{"compound": "GaIrFeNb", "space_group": "F-43m", "method": "r2SCAN", "total DOS at the Fermi energy calculated with SOC [per eV per atom]": 0.33}
{"compound": "PuRuGaH2", "space_group": "Cmcm", "method": "r2SCAN", "total DOS at the Fermi energy calculated with SOC [per eV per atom]": 0.48}
{"compound": "Au5Ca6", "space_group": "Immm", "method": "r2SCAN", "total DOS at the Fermi energy calculated with SOC [per eV per atom]": 0.60}
{"compound": "AuPd2O4", "space_group": "I41/a", "method": "r2SCAN", "total DOS at the Fermi energy calculated with SOC [per eV per atom]": 0.18}